formula; system; functional; remark; result
bare MgO(100); ligand transfer O* + PF5 → O-PF4* + F*, which hands F to a top Mg atom (originally bonded to 5 O), 1.41 nm² cell; ωB97M-V//r²SCAN+rVV10; not checked against measurements; ΔE_ads before reaction (negative if bound) -2.86 eV
Si(100)-2×1 with both atoms of every dimer capped by a single H; "reaction Si-H* + Mn(iPr-amd)2 → Si-Mn(iPr-amd)* + HiPr-amd (ligand exchange on a hydrogen-ended surface; iPr-amd = N,N'-diisopropylacetamidinato), 1.18 nm² cell"; r²SCAN+rVV10; not checked against measurements; "adsorption energy of the reactant before it reacts (negative values mean binding) -0.82 eV; reaction energy ΔE, separated reactants → separated products 0.48 eV; best-site reaction energy including product desorption, from separated reactants to separated products (best of the sites found) 0.30 eV; pre-desorption reaction energy, from separated reactants to adsorbed products -1.13 eV; energy of desorption of the gaseous product 1.61 eV"
β-phase Si₃N₄(0001) at coverages of 6.0 NH₂ nm⁻² and 6.0 NH nm⁻²; "reaction N-Ti(NH2)(NMe2)2* + NH3 → N-Ti(NH2)2(NMe2)* + HNMe2 (co-reactant's ligand exchange; following N-H* + Ti(NMe2)4 → N-Ti(NMe2)3* + HNMe2 and then N-Ti(NMe2)3* + NH3 → N-Ti(NH2)(NMe2)2* + HNMe2; the grafted Ti is bonded to one NH of the surface), 1.50 nm² cell"; RPBE//r²SCAN+rVV10; not checked against measurements; "ΔE_ads of the pre-reaction complex (negative when bound) 0.04 eV; overall reaction energy ΔE (isolated reactants → isolated products) -0.07 eV; final-state energy with the by-product desorbed, referenced to the isolated reactants (best site found) -0.16 eV; pre-desorption reaction energy E_rxn (vs. separated reactants) 1.07 eV; volatile by-product desorption energy -1.14 eV"
(101) surface of α-cristobalite SiO₂ with 4.9 Q³ silanols per nm²; reaction O-H* + SiH2(NMe2)2 → O-SiH2(NMe2)* + HNMe2 (first ligand exchange), 1.63 nm² cell; HSE06-D3(BJ)//r²SCAN+rVV10 with a ωB97M-V cluster correction; not checked against measurements; ΔE_ads of the pre-reaction complex (negative when bound) -0.90 eV
bare Cu(110); reaction ZnEt2 → ZnEt* + Et* (dissociative adsorption), 1.08 nm² cell; RPBE//r²SCAN+rVV10; not checked against measurements; "adsorption energy of the reactant before it reacts (negative values mean binding) -0.01 eV; product energy referenced to the separated reactants -0.30 eV; reaction energy ΔE, separated reactants → product, at the most favorable site found -0.47 eV"
slab of Ge(110) whose top-layer atoms are each capped with one H; etch step (*Ge)(*GeH)2GeBr + HF(g) → (*Ge)(*GeH)GeBrF + *GeH2 (HF breaking the Ge-Ge chain bond), 1.36 nm² cell; r²SCAN+rVV10; not checked against measurements; "ΔE_ads prior to reaction (< 0 when bound) -0.29 eV; relative energy of the product (separated reactants = 0) 1.00 eV; ΔE_rxn (separated reactants → product, best site found) 0.88 eV"
monolayer WS2; etch step O3(g) → O (on 1 S) + O2 (near the surface, with no covalent bond to it) (O3 breaking its O-O bond), 1.39 nm² cell; HSE06-D3(BJ)//r²SCAN+rVV10; "not checked against measurements; its electronic state is in doubt"; "ΔE_ads before reaction (negative if bound) -0.18 eV; energy of reaction, separated reactants to product -2.36 eV"
uncovered GaAs(110) surface; reaction H2S → SH* + H* (dissociative adsorption), 1.35 nm² cell; HSE06-D3(BJ)//r²SCAN+rVV10; not checked against measurements; "adsorption energy of the reactant before it reacts (negative values mean binding) -0.96 eV; product energy referenced to the separated reactants -1.05 eV"